Q: What does SevenNet-l3i5 (machine-learned potential) give for Ge3C2 in Imm2?
A: The formation energy is 0.46 eV/atom.

Task: estimate the GGA-PBEsol result for Ag4Al7 in C2/m, no. 12.
Answer: bulk modulus 98 GPa

Task: estimate the r²SCAN result for Hg substituting for In (site 3 of 4) in In2AlPSb2 in P3m1 (1 in 16) (remark: doubtful: the moment doesn't fit the electron count, so bands are partly filled on this k-mesh).
Answer: theoretical gap between filled and empty levels 0.000 eV

Task: estimate the r2SCAN+SOC result for a titanium substitutional on yttrium in YPtPdIn in P6_3mc, no. 186 (1 out of 8).
Answer: density of states within about 0.4 eV of the Fermi level 0.540 states/eV per atom

Q: What does HISS give for a (001) slab of K2NiF4-type K2ZnF4 (13.0 Å thick film)?
A: The ionization energy is 7.73 eV.

Task: estimate the r²SCAN result for a (11-20) slab of AgIn3 in P-6m2, no. 187 (6.5 Å thick film) (remark: doubtful).
Answer: density of states within about 0.2 eV of the Fermi level 0.348 states/eV per atom

Q: What does HSE give for a (11-20) slab of LuTlPo2 in R-3m, no. 166 (4.4 Å thick film)?
A: The mean distance to the nearest neighbour is 3.102 Å, the distance between the film's outermost nuclei is 2.759 Å and the shortest distance between two atoms is 3.000 Å.

Task: estimate the HSE result for a (110) slab of FePd2Cu in P4/mmm, no. 123 (5.8 Å thick film).
Answer: net magnetic moment 0.97 μB/atom

Task: estimate the AM05 result for Co5Si3 in P6_3/mcm, no. 193.
Answer: density of states within about 0.4 eV of the Fermi level 1.022 states/eV per atom, spin polarisation near the Fermi level -37.46 % and largest spin moment on one atom 0.682 μB

Task: estimate the GGA-PBEsol result for Zn substituting for Al in Ag2AlGaTe4 in I-4 (1 in 4).
Answer: substitution energy 0.64 eV

Task: estimate the HSE result for a neutral native hafnium interstitial in Tl2PbHfS4 in C2/c, no. 15 (32-atom cell, chemical potentials of the pure elements) (remark: doubtful: it includes the strain energy of another functional's geometry).
Answer: formation energy 2.07 eV

Q: What does rMS-RPBEl give for a tantalum substitutional on hafnium (3-fold site) in Hf4BiAsP2 in P-6m2, no. 187 (1 out of 16)?
A: The density of states within about 0.4 eV of the Fermi level is 0.251 states/eV per atom.

Q: What does PBEsol+DMFT give for Co4N in Pm-3m, no. 221?
A: The largest lasting moment of a d shell in the paramagnet is 1.724 μB and the largest instantaneous moment of a d shell is 1.916 μB.

Q: What does HSE give for a zinc substitutional on copper in CaMg2Cu2 in I4/mmm, no. 139 (1 out of 10)?
A: The density of states within about 0.4 eV of the Fermi level is 0.395 states/eV per atom.

Task: estimate the SCAN+rVV10 result for a neutral vacant barium site (3-fold site) in Ba4N2HBr in R-3m, no. 166 (periodic cell with 32 atoms).
Answer: net spin moment of the cell 1.999 μB and largest spin moment on one atom 0.450 μB

Task: estimate the GGA-PBEsol result for NbWMo4 in Cmm2, no. 35.
Answer: volume 15.7 Å³/atom